orthorhombic MgHf3N(110) surface (Cmcm), 12.5 Å thick film
functional: HSE
WF: 3.24 eV

monoclinic Ca2La3Ir2(110) surface (C2/m), 7.5 Å thick film
functional: GGA-PBEsol
calculated bandgap energy: 0.00 eV

monoclinic Sn2PtS6 (C2/m), 2D slab, 2 layers thick
functional: GAM
hole conductivity effective mass (directional harmonic mean): 0.588 m_0

Mg2ScCu (P4mm)
functional: GGA-PBEsol
density of electronic states g(E) within roughly 0.4 eV on either side of the Fermi level: 0.653 states/eV per atom
polycrystalline shear modulus in the Voigt-Reuss-Hill approximation: 33.40 GPa
modulus of elasticity (Hill average): 83.08 GPa
C11: 98.34 GPa
C12: 26.72 GPa
C13: 42.44 GPa

Lu2Ir2O7 pyrochlore
functional: r²SCAN
density of electronic states g(E) within roughly 0.4 eV on either side of the Fermi level: 0.437 states/eV per atom

tetragonal TiCoPtAl (I-4m2), Ta replacing Ti (TaTi), 1-in-8 replacement
functional: PET-MAD-S 1.6 (machine-learned potential)
energy of substitution: 0.95 eV

orthorhombic SrCuS2(001) surface (Cmcm), 9.0 Å thick film
functional: HSE
calculated Eg^dir: 1.548 eV

rhombohedral K2NaYCl6 (R-3)
functional: GGA-PBEsol
bulk modulus B: 18 GPa

TaSnSSe3 (Pm)
functional: HSEsol
calculated bandgap energy: 0.00 eV

TiS3 (P21/m), La substituting for Ti, 1 in 8
functional: rVV10
M_tot per cell: 0.900 Bohr magnetons
largest atomic spin magnetic moment: 0.075 Bohr magnetons

Cu3Au-type MnNi3, Pb replacing Mn (PbMn), 1-in-8 replacement
functional: GGA-PBEsol
density of electronic states g(E) within roughly 0.4 eV on either side of the Fermi level: 1.114 states/eV per atom
spin polarization ratio near the Fermi energy: 12.44 %
M_tot per cell: 33.43 Bohr magnetons
largest atomic spin magnetic moment: 3.225 Bohr magnetons

Y4CSn2 (I4/mmm)
functional: AM05
remark: doubtful: it includes the strain energy of another functional's geometry
formation energy from the elements: -0.73 eV/atom

hexagonal LaV6Sn6(10-11) surface (P6/mmm), 8.4 Å thick film
functional: HSE
WF: 4.47 eV

Ba7ZrCa4Au4 (Imm2), far pair
functional: WC
density of electronic states g(E) within roughly 0.4 eV on either side of the Fermi level: 1.062 states/eV per atom

tetragonal IrNi4 (I4/m)
functional: GGA-PBEsol
shear sound speed (polycrystalline): 2.967 km/s
θD from the mean sound velocity: 442.3 K

tetragonal Mg4SnSb(101) surface (P4/mmm), 7.8 Å thick film
functional: BEEF-vdW
calculated bandgap energy: 0.00 eV